Si2H6(ads) → 2 SiH3(ads) on Mo3Si(110) (Si-terminated) with a preadsorbed I coverage of 5.9 nm⁻², A = 1.35 nm² | rev-vdW-DF2 (remark: this method missed its lab check on clean surfaces' barriers; an adsorbed state may be short-lived; the layer rearranges into a higher form than its reference, and a lower one may exist) | reverse activation energy relative to the separately adsorbed products: 1.04 eV
the reaction SiH3Cl* → SiH3* + Cl* on Co/Si-terminated CoSi(100) precovered with 4.3 PF3 per nm², 1.17 nm² cell | RPBE//rev-vdW-DF2 | reverse activation energy relative to the separately adsorbed products: 1.07 eV | transition-state energy relative to the gas-phase reactant: 1.13 eV | change in transition-state energy from the clean surface, with both energies relative to the gas: 1.49 eV
dissociation of adsorbed SiH4 into SiH3* and H* on Si-terminated CoSi2(111) bearing 6.3 CH2CHCH2 per nm², A = 1.12 nm² | RPBE//rev-vdW-DF2 (remark: the surface itself rearranges; the layer rearranges into a higher form than its reference, and a lower one may exist; the barrier may be too high, as the path starts above the reactants' lowest state; the search may have missed a lower arrangement of the layer; the barrier may be too low, as DFT didn't follow the whole path) | reverse activation energy relative to the separately adsorbed products: 1.93 eV
SiH3Cl(ads) → SiH2Cl(ads) + H(ads) on WSi2(112) (tetragonal, Si termination, Cl precoverage 8.0 nm⁻²), A = 1.24 nm² | optB88-vdW//rev-vdW-DF2 (remark: the same calculation in rev-vdW-DF2 missed its lab check on clean surfaces' barriers; the surface itself rearranges; the layer rearranges into a lower form than its reference; the layer rearranges into a higher form than its reference, and a lower one may exist; the layer has a lower arrangement that the search missed; may include a further rebuilding of the surface) | reverse activation energy relative to the separately adsorbed products: 1.22 eV
elementary step SiH2I2* → SiH2I* + I* on NiSi(111) (Ni/Si termination, CO precoverage 8.6 nm⁻²), A = 1.16 nm² | r²SCAN+rVV10//rev-vdW-DF2 (remark: the same calculation in rev-vdW-DF2 missed its lab check on clean surfaces' barriers; the surface itself rearranges; the layer rearranges into a higher form than its reference, and a lower one may exist) | reverse activation energy relative to the separately adsorbed products: 2.76 eV
HI dissociation (HI* → H* + I*) on Al3Ta(110), Al terminated, at an I precoverage of 6.5 per nm², A = 1.4 nm² | RPBE//rev-vdW-DF2 (remark: the surface itself rearranges; the layer rearranges into a lower form than its reference; the layer rearranges into a higher form than its reference, and a lower one may exist; an adsorbed state may be short-lived; the layer has a lower arrangement that the search missed; the products may have a lower form, or attract) | reverse activation energy relative to the separately adsorbed products: 0.89 eV
SiH2I2* ⟶ SiHI2* + H* on a 15.8 nm⁻² Si-precovered, Si-terminated PtSi(011) surface (b < a < c), A = 1.58 nm² | rev-vdW-DF2 (remark: this method missed its lab check on clean surfaces' barriers; the surface itself rearranges; the layer rearranges into a lower form than its reference; an adsorbed state may be short-lived; the search may have missed a lower arrangement of the layer) | reverse activation energy relative to the separately adsorbed products: 1.74 eV
MoBr2(ads) → MoBr(ads) + Br(ads) on MoSi2(112) (tetragonal, Si termination, O precoverage 12.1 nm⁻²), A = 1.24 nm² | rev-vdW-DF2 (remark: this method missed its lab check on clean surfaces' barriers; the surface itself rearranges; the layer rearranges into a higher form than its reference, and a lower one may exist; the layer has a lower arrangement that the search missed; the saddle has no imaginary mode on a rigid slab; may include a further rebuilding of the surface) | reverse activation energy relative to the separately adsorbed products: 1.05 eV
reaction Ir(CO)* → Ir* + CO* on Si-terminated IrSi(011) (axes b < a < c) precovered with 15.3 Si per nm², A = 1.57 nm² | optB88-vdW//rev-vdW-DF2 (remark: the same calculation in rev-vdW-DF2 missed its lab check on clean surfaces' barriers; the surface itself rearranges; an adsorbed state may be short-lived; the barrier may be far too high, as the path may not begin at the reactant's lowest pose; the layer is metastable; only an estimate, as no saddle converged) | reverse activation energy relative to the separately adsorbed products: 0.35 eV
*RhH(CO)4 → *Rh(CO)4 + *H on CO*-precovered Rh(111), 6.0 CO* nm⁻², A = 1.01 nm² | optB88-vdW//rev-vdW-DF2 (remark: the same calculation in rev-vdW-DF2 missed its lab check on clean surfaces' barriers; a ligand is bound by another atom than usual; the layer rearranges into a higher form than its reference, and a lower one may exist) | reverse activation energy relative to the separately adsorbed products: 0.97 eV
AlH(CH3)2* → AlH(CH3)* + CH3* on acac-precovered (2.4 nm⁻²) Al/Ni-terminated NiAl(110), 1.64 nm² cell, acac: acetylacetonate | optB88-vdW//rev-vdW-DF2 (remark: the same calculation in rev-vdW-DF2 missed its lab check on clean surfaces' barriers) | reverse activation energy relative to the separately adsorbed products: 0.71 eV | transition-state energy relative to the gas-phase reactant: -1.21 eV
the reaction C2H2* → CHC* + H* on Al/Rh-terminated RhAl(110) precovered with 15.8 Al per nm², 1.01 nm² cell | r²SCAN+rVV10//rev-vdW-DF2 (remark: the same calculation in rev-vdW-DF2 missed its lab check on clean surfaces' barriers; the surface itself rearranges; an adsorbed state may be short-lived) | reverse activation energy relative to the separately adsorbed products: 0.61 eV